Computed values

Within PBEsol on r²SCAN+rVV10 geometries, Ge-doped rutile TiO₂ (7 Ge replacing Ti in 8 formula units) (one quasi-random cell, stress-free, space group Immm, the ideal rutile cell's axes a ≤ b) (remark: not checked against measurements) is found to have an average Born effective charge of O along the a axis of -2.18 e, an average Born effective charge of O along the b axis of -2.18 e and a mean Born effective charge Z*cc of O of -2.39 e. rutile TiO2 with 2 Y for Ti and 1 O vacancy in 8 formula units (lowest arrangement found, (110) film at +2% biaxial strain, space group Imm2, the ideal rutile cell's axes a ≤ b) was studied in PBEsol on r²SCAN+rVV10 geometries (remark: not checked against measurements; for one orientation of the dopants), where its average Born effective charge of O along the a axis equals -2.63 e, its average Born effective charge of O along the b axis equals -2.63 e and its mean Born effective charge Z*cc of O equals -3.01 e. a superlattice of alternating rutile TiO₂ and ZrO₂ layers in the (101) orientation (2 and 1 cation planes in turn, stress-free, space group P21/c, the ideal rutile cell's axes) was studied in PBEsol on r²SCAN+rVV10 geometries (remark: not checked against measurements; the rutile cell can't hold a distortion that may lower it), where its average Born effective charge of O along the a axis equals -2.89 e, its average Born effective charge of O along the b axis equals -3.02 e and its mean Born effective charge Z*cc of O equals -3.51 e. a superlattice of alternating rutile TiO₂ and GeO₂ layers in the (100) orientation (1 and 1 cation planes in turn, stress-free, space group Cmmm, the ideal rutile cell's axes) was studied in PBEsol on r²SCAN+rVV10 geometries (remark: not checked against measurements), where its average Born effective charge of O along the a axis equals -2.50 e, its average Born effective charge of O along the b axis equals -2.50 e and its mean Born effective charge Z*cc of O equals -3.00 e. Within PBEsol on r²SCAN+rVV10 geometries, rutile TiO₂ with 1 Be_Ti and 1 V_O per 16-f.u. cell (lowest arrangement found, stress-free, space group P1, the ideal rutile cell's axes a ≤ b) (remark: not checked against measurements; the rutile cell is partly reconstructed; the rutile cell can't hold a distortion that may lower it) is found to have an average Born effective charge of O along the a axis of -2.82 e, an average Born effective charge of O along the b axis of -2.85 e and a mean Born effective charge Z*cc of O of -3.47 e. Within PBEsol on r²SCAN+rVV10 geometries, a rutile TiO₂ supercell (8 formula units) containing 1 interstitial H plus 1 Al substituting for Ti (lowest arrangement found, (001) film at +2% biaxial strain, space group P1, the ideal rutile cell's axes a ≤ b) (remark: not checked against measurements) is found to have an average Born effective charge of O along the a axis of -2.65 e, an average Born effective charge of O along the b axis of -2.71 e, a mean Born effective charge Z*cc of O of -3.30 e, an average Born effective charge of H along the a axis of 0.70 e, an average Born effective charge of H along the b axis of 0.58 e and a mean Born effective charge Z*cc of H of 0.47 e. anatase TiO₂ with 1 Be_Ti + 1 Be_i per 8 f.u. (lowest arrangement found, stress-free, space group P1, the ideal anatase cell's axes a ≤ b) was studied in PBEsol on r²SCAN+rVV10 geometries (remark: not checked against measurements), where its average Born effective charge of O along the a axis equals -2.93 e, its average Born effective charge of O along the b axis equals -3.07 e and its mean Born effective charge Z*cc of O equals -2.54 e. Within PBEsol on r²SCAN+rVV10 geometries, the 16-formula-unit anatase TiO₂ cell containing 2 Ga_Ti and 1 oxygen vacancy (V_O) (lowest arrangement found, stress-free, space group P2/m, the ideal anatase cell's axes a ≤ b) (remark: not checked against measurements; its symmetry isn't settled) is found to have an average Born effective charge of O along the a axis of -3.11 e, an average Born effective charge of O along the b axis of -2.91 e and a mean Born effective charge Z*cc of O of -2.74 e.